- Ba2MgCl6 (space group P-3m1, no. 164): PET-MAD-S 1.6 (machine-learned potential) elastic constant C11 34.34 GPa, elastic constant C12 37.42 GPa, elastic constant C13 27.60 GPa, elastic constant C33 44.17 GPa, elastic constant C44 16.63 GPa
- Al2B2N3Sb (space group P-6m2, no. 187): rVV10 (remark: without LO-TO splitting) highest zone-center phonon frequency 663 cm-1
- cinnabar HgTe, at 3 GPa: PBEsol change in volume -7.879 %
- Mo4FeCoB4 (space group P4/m, no. 83), -1% biaxial strain in the (110) plane: PW91 density of states within about 0.2 eV of the Fermi level 0.548 states/eV per atom, spin polarisation near the Fermi level -20.50 %, largest spin moment on one atom 1.799 μB
- MgHf2O5 (space group Cmcm): PBEsol volume 13 Å³/atom
- wurtzite AlP (space group P63mc): LDA bulk modulus 89 GPa; vs measured: AlP (F-43m): bulk modulus = 95 GPa
- PtPdTe4 (space group P2/m, no. 10), +1% biaxial strain in the (001) plane: PET-MAD-S 1.6 (machine-learned potential) energy relative to the unstrained cell 0.944 meV/atom, mean in-plane stress, positive in tension 0.609 GPa
- Zr3SiO8 (space group R-3m, no. 166): PBEsol formation energy -3.2 eV/atom
- HfZrNb2O8 (space group Pmm2, no. 25), -0.5% biaxial strain in the (001) plane: PW91 (remark: doubtful: the average over energy may be far from the value at the Fermi level itself, and can even change the other way) density of states within about 0.4 eV of the Fermi level 0.491 states/eV per atom
- Nb8AsP7 (space group C2), +0.75% biaxial strain in the (001) plane: PBE longest distance from Nb to its first shell of neighbours 2.605 Å, strain normal to the (001) plane -0.311 %
- Hg2Ga2Se3Te (space group P3m1, no. 156): PBE+D3(BJ) volume 26 Å³/atom
- K3ZnH5 (space group I4/mcm, no. 140), +1.5% biaxial strain in the (001) plane: PBEsol energy relative to the unstrained cell 0.058 meV/atom, mean in-plane stress, positive in tension 0.467 GPa
- MnTiCl6, sheet: PBE electron affinity 5.5 eV
- Fe2VO3F3 (space group Pmn2_1, no. 31): PBE+U largest spin moment on one atom 3.750 μB
- GeBi2Te4 (space group R-3m, no. 166), +2% biaxial strain in the (0001) plane, other dimensions held: rev-vdW-DF2 mean electron effective mass 0.13 m_e
- cubic perovskite KZnF3, -2.4% uniaxial strain along [001], other dimensions held: PW91 theoretical smallest direct gap 5.404 eV